Calculated properties

[revPBE] Ti5SiN8 (I-4), neutral Li interstitial, 28-atom cell (remark: doubtful): net spin magnetization integrated over the cell = 0.000 Bohr magnetons, maximum atom-resolved spin moment = 0.000 Bohr magnetons
[PBE+D3] Al2NP (P3m1, #156), substitutional O impurity at the N site, 1/9 substitution (remark: doubtful): net spin magnetization integrated over the cell = 0.000 Bohr magnetons, maximum atom-resolved spin moment = 0.000 Bohr magnetons